Calculated properties

| Crystal | System | Theory | Remark | Result |
|---|---|---|---|---|
| amorphous SiO2 surface bearing 4.1 OH groups per nm² | reaction Ru(chd)(CO)3 → Ru(chd)(CO)2* + CO (Ru(chd)(CO)3 = tricarbonyl(1,3-cyclohexadiene)ruthenium) at a full inhibitor layer of trimethoxy(propyl)silane (bound by Si(nPr)(OMe)3 + H* → SiC5H13O2* + CH4O; 2.8 per nm²), less one molecule per cell,, 1.45 nm² periodic slab, gas held at 10 Pa | transition-state theory on optB88-vdW//r2SCAN+rVV10 | not checked against measurements; an unconfirmed saddle; one patch of a glass that a learned potential made; the separated products may be too high; the slab has a lower form; with estimated vibrations | log10 of the net rate per site in s⁻¹, ignoring competing reactions (150 °C) -8.8; log10 of the net rate per site in s⁻¹, ignoring competing reactions (250 °C) -7.4; log10 of the net rate per site in s⁻¹, ignoring competing reactions (350 °C) -6.5 |
| clean (110) facet of W | reaction HfCl4 → HfCl3* + Cl* at a full inhibitor layer of butyl(dimethylamino)dimethylsilane (bound by SiMe2(nBu)(NMe2) → SiC8H20N* + ½ H2; 2.0 per nm²), 1.48 nm² periodic slab, gas held at 10 Pa | transition-state theory on r2SCAN+rVV10 | not checked against measurements; from a constrained structure, not a true saddle; the inhibitors move aside, over an unknown barrier; the product can fall back, so it assumes a further step that takes 1 s; the top may be a constrained point on the way into the layer; with estimated vibrations | log10 of the net rate per site in s⁻¹, ignoring competing reactions (150 °C) 4.2; log10 of the net rate per site in s⁻¹, ignoring competing reactions (250 °C) 2.3; log10 of the net rate per site in s⁻¹, ignoring competing reactions (350 °C) -0.3 |
| clean (0001) facet of Ru | reaction C4H10O3P* + H2 → BuPO3H2 + H* at a full inhibitor layer of butylphosphonic acid (bound by BuPO3H2 → PC4H10O3* + ½ H2; 5.7 per nm²), 1.57 nm² periodic slab, gas held at 10 Pa | transition-state theory on rev-vdW-DF2//r2SCAN+rVV10 | r2SCAN+rVV10 missed its lab check on layers' densities and losses; includes a rearrangement of the surface; other bonds change too | log10 of the net rate per site in s⁻¹, ignoring competing reactions (150 °C) -6.1; log10 of the net rate per site in s⁻¹, ignoring competing reactions (250 °C) -4.6; log10 of the net rate per site in s⁻¹, ignoring competing reactions (350 °C) -3.5; log10 of the net rate per site in s⁻¹, ignoring competing reactions (450 °C) -2.8 |
| amorphous Si3N4 surface with 4.3 NH2 nm⁻² and 4.3 NH nm⁻² | reaction [C5H7O2]* + Mo(CO)6 → [C5H7O2]Mo(CO)5* + CO at a full inhibitor layer of acetylacetone (enol) (bound by Hacac + NH2* → C5H7O2* + NH3; 3.4 per nm²), less one molecule per cell,, 1.16 nm² periodic slab, gas held at 10 Pa | transition-state theory on optB88-vdW//r2SCAN+rVV10 | not checked against measurements; an unconfirmed saddle; its edge-sharing tetrahedra may be unusually reactive; one patch of a glass that a learned potential made; the slab has a lower form; with estimated vibrations | log10 of the net rate per site in s⁻¹, ignoring competing reactions (150 °C) -5.0; log10 of the net rate per site in s⁻¹, ignoring competing reactions (250 °C) -4.0; log10 of the net rate per site in s⁻¹, ignoring competing reactions (350 °C) -3.4 |
| clean (111) facet of Pt | reaction [C4H9S]* + Ru(tmm)(CO)3 → [C4H9S]Ru(tmm)(CO)2* + CO (Ru(tmm)(CO)3 = tricarbonyl(trimethylenemethane)ruthenium) at a full inhibitor layer of butanethiol (bound by BuSH → C4H9S* + ½ H2; 5.4 per nm²), 1.67 nm² periodic slab, gas held at 10 Pa | transition-state theory on optB88-vdW//r2SCAN+rVV10 | not checked against measurements; from a constrained structure, not a true saddle; the final products' energy is unknown; with estimated vibrations | log10 of the net rate per site in s⁻¹, ignoring competing reactions (150 °C) -57.8; log10 of the net rate per site in s⁻¹, ignoring competing reactions (250 °C) -47.2; log10 of the net rate per site in s⁻¹, ignoring competing reactions (350 °C) -39.9 |
| amorphous Al2O3 surface bearing 7.2 OH groups per nm² | reaction MoOF4 → MoOF3* + F* at a full inhibitor layer of (dimethylamino)trimethylsilane (bound by SiMe3(NMe2) + H* → SiC3H9* + C2H7N; 2.7 per nm²), 1.11 nm² periodic slab, gas held at 10 Pa | transition-state theory on HSE06-D3(BJ)//r2SCAN+rVV10 | not checked against measurements; from a constrained structure, not a true saddle; one patch of a glass that a learned potential made; the product can fall back, so it assumes a further step that takes 1 s; the slab has a lower form; with estimated vibrations | log10 of the net rate per site in s⁻¹, ignoring competing reactions (250 °C) -13.6; log10 of the net rate per site in s⁻¹, ignoring competing reactions (400 °C) -13.8; log10 of the net rate per site in s⁻¹, ignoring competing reactions (550 °C) -13.8 |
| a-HfO2 with 6.7 OH groups per nm² after chemisorption of Ru(DMBD)(CO)3 as Ru(DMBD)(CO)2* with loss of CO | reaction Ru(dmbd)(CO)2* + H2 → Ru(dmbd)(CO)(H2)* + CO, 1.19 nm² periodic slab, gas held at 10 Pa | transition-state theory on ωB97M-V//r2SCAN+rVV10 | not checked against measurements; a higher saddle may lie on the way; one patch of a glass that a learned potential made; the ligand could probably leave far faster unaided; the precursor's own reaction is doubtful; the saddle covers only part of the step; with estimated vibrations | log10 of the net rate per site in s⁻¹, ignoring competing reactions (150 °C) -9.3; log10 of the net rate per site in s⁻¹, ignoring competing reactions (250 °C) -6.4; log10 of the net rate per site in s⁻¹, ignoring competing reactions (350 °C) -4.5; log10 of the net rate per site in s⁻¹, ignoring competing reactions (450 °C) -3.1 |
| clean (110) facet of Mo | reaction Hf(MeCp)2Me(OMe) → Hf(MeCp)2Me* + OMe* (Hf(MeCp)2Me(OMe) = methoxo(methyl)bis(methylcyclopentadienyl)hafnium), 1.12 nm² periodic slab, gas held at 10 Pa | transition-state theory on r2SCAN+rVV10 | this method missed its lab check on sticking probabilities; a higher saddle may lie on the way; crowded by its periodic images; other bonds change too; the adsorbed molecule has a nearly broken bond; the product can fall back, so it assumes a further step that takes 1 s | log10 of the net rate per site in s⁻¹, ignoring competing reactions (150 °C) 3.7; log10 of the net rate per site in s⁻¹, ignoring competing reactions (250 °C) 3.4; log10 of the net rate per site in s⁻¹, ignoring competing reactions (350 °C) 3.0; log10 of the net rate per site in s⁻¹, ignoring competing reactions (450 °C) 2.8 |